First-principles data

* pilsenite (Bi₄Te₃) [No. 166]: DFT-LDA formation energy -0.15 eV/atom
* WSe₃ (tungsten triselenide) [No. 129]: GGA-PBE (remark: doubtful: it relaxed to a cell whose proportions differ from the given one's by over 8%) wavenumber of the lowest-lying optical phonon at the Brillouin zone centre (negative if imaginary) -75.68 cm^-1
* B2 cobalt monoaluminide [No. 221]: GGA-PBE (remark: without LO-TO splitting) top zone-centre optical mode 328 cm^-1
* CaO (burnt lime): r2SCAN meta-GGA melting point 3007 K [lab value: melting point = 2900 °C]
* La₃ScO₆ [No. 146]: SevenNet-l3i5 (machine-learned potential) formation energy -3.41 eV/atom
* kesterite copper zinc tin sulphide, +2% biaxial strain in the (001) plane: PBE+D3(BJ) (remark: doubtful: the gap is so narrow that the bands may be crossed or inverted) calculated minimum direct energy gap 0.116 eV
* Pd₃Co₃Si₂ [No. 47]: GGA-PBEsol density of states N(E) averaged over approximately E_F ± 0.2 eV 0.917 states/eV per atom, spin polarization near the Fermi level -74.00 %, maximum local spin moment 1.451 μ_B
* Ag5MnAsO6 [P-31c]: r2SCAN meta-GGA net spin moment 0.38 Bohr magnetons per atom